Computed values

With r2SCAN, we obtain for an extra F atom in amorphous Mo2C (mean over cells) (remark: not checked against measurements; an unconverged hop may be higher; a learned potential made the glass) a zero-point correction to the activation energy of permeation (from F2 gas) of 0.02 eV.
Calculations on one oxygen atom introduced into the amorphous MoN structure (mean across supercells) with r2SCAN (remark: not checked against measurements; an unconverged hop may be higher; leaves out a cell with no converged saddle; a learned potential made the glass) yield a zero-point correction to the activation energy of permeation (from triplet O2 gas) of 0.02 eV.
Calculations on one oxygen atom introduced into the amorphous W4N structure (mean across supercells) with r2SCAN (remark: not checked against measurements; a learned potential made the glass) yield a zero-point correction to the activation energy of permeation (from triplet O2 gas) of 0.02 eV.
With r2SCAN, we obtain for one fluorine atom introduced into the amorphous TiSi structure (mean across supercells) (remark: not checked against measurements; a saddle's energy may be too low, if the glass itself settled; a learned potential made the glass) a zero-point correction to the activation energy of permeation (from F2 gas) of 0.00 eV.
Calculations on an extra N atom in amorphous Ta2N (mean over cells) with r2SCAN (remark: not checked against measurements; exchange with the host's own atoms wasn't searched, and may be easier; a learned potential made the glass) yield a zero-point correction to the activation energy of permeation (from N2 gas) of 0.00 eV and a zero-point correction to the activation energy of diffusion of -0.03 eV.
With r2SCAN, we obtain for one chlorine atom introduced into the amorphous Ta36Si14N50 structure (mean across supercells) (remark: not checked against measurements; leaves out a cell with no converged saddle; a learned potential made the glass) a zero-point correction to the activation energy of permeation (from Cl2 gas) of 0.03 eV.
With r2SCAN, we obtain for one oxygen atom introduced into the amorphous Ir45Ta55 structure (mean across supercells) (remark: not checked against measurements; a learned potential made the glass) a zero-point correction to the activation energy of permeation (from triplet O2 gas) of 0.02 eV.
With r2SCAN, we obtain for an extra Cl atom in amorphous MoN (mean over cells) (remark: not checked against measurements; leaves out a cell with no converged saddle; a learned potential made the glass) a zero-point correction to the activation energy of permeation (from Cl2 gas) of 0.03 eV.